Computed values

DFT-r2SCAN run on Nb4N5 (I4/m, tetragonal), -1.6% biaxial strain in the (001) plane finished: out-of-plane strain ε⊥ for the (001) orientation = 0.706 %
DFT-r2SCAN run on magnesium boronitride (P4/mmm, tetragonal), -3% biaxial strain in the (001) plane finished: out-of-plane strain ε⊥ for the (001) orientation = 1.138 %
DFT-r2SCAN run on CaAgZnSi2 (I-4m2, tetragonal), +3% biaxial strain in the (001) plane finished: out-of-plane strain ε⊥ for the (001) orientation = -1.731 %
DFT-r2SCAN run on Y2ZrP3 (I4/mmm, tetragonal), +0.5% biaxial strain in the (001) plane finished: out-of-plane strain ε⊥ for the (001) orientation = -0.127 %
DFT-r2SCAN run on CaCo2SiSb (I4mm, tetragonal), -1.2% biaxial strain in the (001) plane finished: out-of-plane strain ε⊥ for the (001) orientation = 1.373 %
DFT-r2SCAN run on WPd2Ag (P4/mmm, tetragonal), +1.5% biaxial strain in the (001) plane finished: out-of-plane strain ε⊥ for the (001) orientation = -1.588 %
DFT-r2SCAN run on ordered Sn0.3Si0.7 (I-4m2, tetragonal), -1.5% biaxial strain in the (001) plane finished: out-of-plane strain ε⊥ for the (001) orientation = 1.226 %
DFT-r2SCAN run on YCu4Zn2 (I4/mmm, tetragonal), +0.75% biaxial strain in the (001) plane finished: out-of-plane strain ε⊥ for the (001) orientation = -0.448 %
DFT-r2SCAN run on HfO2 (P42/nmc), -1.2% biaxial strain in the (001) plane finished: out-of-plane strain ε⊥ for the (001) orientation = 0.559 %
DFT-r2SCAN run on Ta4AlW5 (P4/mmm, tetragonal), -1% biaxial strain in the (001) plane finished: out-of-plane strain ε⊥ for the (001) orientation = 1.004 %
DFT-HSE06 run on barium zinc oxide (Cmcm, orthorhombic), -1.5% biaxial strain in the (001) plane finished: out-of-plane strain ε⊥ for the (001) orientation = 1.042 %
DFT-r2SCAN run on zirconium orthogermanate (I41/a, tetragonal), +3% biaxial strain in the (001) plane finished: out-of-plane strain ε⊥ for the (001) orientation = -2.465 %
DFT-r2SCAN run on indium(II) oxide (I4/mmm, tetragonal), -1% biaxial strain in the (001) plane finished: out-of-plane strain ε⊥ for the (001) orientation = 0.668 %
DFT-r2SCAN run on BaMgBiF (P4/nmm), +2% biaxial strain in the (001) plane finished: out-of-plane strain ε⊥ for the (001) orientation = -2.430 %
DFT-r2SCAN run on MgCd2S2Se (I-4m2, tetragonal), +2.4% biaxial strain in the (001) plane finished: out-of-plane strain ε⊥ for the (001) orientation = -3.808 %
DFT-r2SCAN run on Al2CO (P-4m2), +3% biaxial strain in the (001) plane finished: out-of-plane strain ε⊥ for the (001) orientation = -4.319 %
DFT-r2SCAN run on Li6S2Se (I4/mmm, tetragonal), -0.75% biaxial strain in the (001) plane finished: out-of-plane strain ε⊥ for the (001) orientation = 0.346 %
DFT-r2SCAN run on BeZnS2 (P-4m2, tetragonal), +3% biaxial strain in the (001) plane finished: out-of-plane strain ε⊥ for the (001) orientation = -2.947 %
DFT-r2SCAN run on Zr2N (I41/amd, tetragonal), +1.5% biaxial strain in the (001) plane finished: out-of-plane strain ε⊥ for the (001) orientation = -1.118 %
DFT-r2SCAN run on Ga2AlPAs2 (I-4m2, tetragonal), -0.8% biaxial strain in the (001) plane finished: out-of-plane strain ε⊥ for the (001) orientation = 0.710 %
DFT-r2SCAN run on ScTiZr6Cu4 (I4mm, tetragonal), -2.4% biaxial strain in the (001) plane finished: out-of-plane strain ε⊥ for the (001) orientation = 2.896 %
DFT-r2SCAN run on Nb3Pd2 (I4/mmm, tetragonal), -3% biaxial strain in the (001) plane finished: out-of-plane strain ε⊥ for the (001) orientation = 2.262 %
DFT-PBEsol run on NaTbO2 (I41/amd, tetragonal), -0.5% biaxial strain in the (001) plane finished: out-of-plane strain ε⊥ for the (001) orientation = 0.628 %
DFT-r2SCAN run on InAl4Sb5 (I-4m2), -1.6% biaxial strain in the (001) plane finished: out-of-plane strain ε⊥ for the (001) orientation = 1.534 %